Computed values

crystal, space group, system, measured, functional, remark, E_vac − E_VBM [eV]
AgZn2AlTe4, "I-42m, no. 121", "(110) surface, outermost layer Te, subsurface 2 Zn, from the bulk band edges", -, r²SCAN+rVV10, -, 5.44
alumotantite (AlTaO4), -, "(001) surface, outermost layer 2 O, subsurface AlTa, from the bulk band edges", -, hybrid DFT (HSE06), -, 8.93
wolframite-type FeNbO4, -, "(011) surface, outermost layer O, subsurface Fe, from the bulk band edges", -, hybrid DFT (HSE06), -, 7.48
BaSF, "C2/m, no. 12", "(111) surface, outermost layer SF, subsurface 2 Ba, from the bulk band edges", -, DFT (r2SCAN), -, 4.49
BaCu2Ge2O7, "Pnma, no. 62", "(100) surface, outermost layer O, subsurface BaGe2, 2 O and 4 O, from the bulk band edges", -, hybrid DFT (HSE06), -, 6.30
ordered In0.5Al0.5Cl2, "Pnma, no. 62", "(100) surface, outermost layer Cl, subsurface AlCl2 and In, from the bulk band edges", -, hybrid DFT (HSE06), -, 7.64
C4H6DyFO6, "C2/m, no. 12", "(110) surface, outermost layer O, subsurface DyHO, from the bulk band edges", -, r²SCAN+rVV10, 4f levels left out, 7.61
SrCu2F8, "I422, no. 97", "(001) surface, outermost layer half a layer of Cu, subsurface 4 F, from the bulk band edges", -, hybrid DFT (HSE06), -, 11.18
BaYF5, "C2/c, no. 15", "(001) surface, outermost layer F, subsurface F and BaYF, from the bulk band edges", -, DFT (r2SCAN), -, 8.79
LaRhS3, "Pnma, no. 62", "(100) surface, outermost layer half a layer of S, subsurface La, from the bulk band edges", -, DFT (r2SCAN), -, 5.49
WSiO5, "C2/c, no. 15", "(001) surface, outermost layer half a layer of SiO, subsurface O, from the bulk band edges", -, hybrid DFT (HSE06), -, 9.84
wurtzite InAs, "P6_3mc, no. 186", "(11-20) surface, outermost layer InAs, subsurface InAs, from the bulk band edges", InAs (F-43m): ionisation energy = 5.3 eV (photoemission threshold), hybrid DFT (HSE06), -, 5.11
Cu2BeSnS4, "I-42m, no. 121", "(001) surface, outermost layer half a layer of Cu, subsurface 2 S, from the bulk band edges", -, hybrid DFT (HSE06), -, 5.22
Ag2MgSnSe4, "I-42m, no. 121", "(103) surface, outermost layer Ag, subsurface Se and Mg, from the bulk band edges", -, r²SCAN+rVV10, -, 5.52
Hf3SiO8, "I-42m, no. 121", "(101) surface, outermost layer O, subsurface Hf and O, from the bulk band edges", -, DFT (r2SCAN), -, 6.90
Ba2Sb2O2Se3, "C2/m, no. 12", "(001) surface, outermost layer half a layer of Se, subsurface Sb, Se and O, from the bulk band edges", -, r²SCAN+rVV10, -, 5.09
DyMn2O5, "Pbam, no. 55", "(100) surface, outermost layer 2 O, subsurface Dy, from the bulk band edges", -, hybrid DFT (HSE06), 4f levels left out, 6.42
Ba3ZrSn2O9, "P-3m1, no. 164", "(01-11) surface, outermost layer ZrSn2O6, subsurface Ba3O3, from the bulk band edges", -, hybrid DFT (HSE06), -, 6.64
LiSrN, "P4_2/mmc, no. 131", "(101) surface, outermost layer half a layer of Li, subsurface Sr, from the bulk band edges", -, DFT (r2SCAN), -, 1.94
LiBS2O8, Pc, "(001) surface, ending in half a plane of O over half a plane of O and S, from the bulk band edges", -, DFT (r2SCAN), -, 9.88
Zr2Pt2GaBi, "I-42d, no. 122", "(101) surface, outermost layer half a layer of Pt, subsurface ZrBi, from the bulk band edges", -, DFT (r2SCAN), -, 4.33
Y2P4O13, "C222_1, no. 20", "(100) surface, outermost layer half a layer of O, subsurface 2 O, from the bulk band edges", -, DFT (r2SCAN), -, 8.81
BaP10, "Cmc2_1, no. 36", "(011) surface, outermost layer 2 P, subsurface 2 P and Ba, from the bulk band edges", -, hybrid DFT (HSE06), -, 5.19
Bi2TiO5, "Cmc2_1, no. 36", "(110) surface, outermost layer Bi, subsurface O, from the bulk band edges", -, hybrid DFT (HSE06), -, 6.26
ordered In0.75Al0.25Sb, "I-42m, no. 121", "(101) surface, outermost layer half a layer of In, subsurface Sb, from the bulk band edges", -, hybrid DFT (HSE06), -, 4.76
Fe2Se3S, Pm, "(100) surface, ending in Se over Fe, from the bulk band edges", -, DFT (r2SCAN), -, 5.68
Co2Si-type Sr2Ge, -, "(100) surface, outermost layer Sr, subsurface Sr and 2 Ge, from the bulk band edges", -, DFT (r2SCAN), -, 2.26
Cs6GaSb3, "P2_1/m, no. 11", "(10-1) surface, outermost layer Cs, subsurface Cs and Ga, from the bulk band edges", -, r²SCAN+rVV10, -, 2.34
β-VO(SO4), -, "(011) surface, outermost layer half a layer of O, subsurface S, half a layer of O and 2 O, from the bulk band edges", -, hybrid DFT (HSE06), -, 10.00
AgGaGeSe4, "I-4, no. 82", "(110) surface, outermost layer AgGaSe2, subsurface Se, from the bulk band edges", -, r²SCAN+rVV10, -, 6.49
Ba3In4O9, "R32, no. 155", "(10-11) surface, outermost layer 2 O, subsurface Ba, from the bulk band edges", -, hybrid DFT (HSE06), -, 5.76
cubic perovskite RbMnCl3, -, "(210) surface, outermost layer half a layer of RbCl, subsurface MnCl2, from the bulk band edges", -, hybrid DFT (HSE06), -, 7.69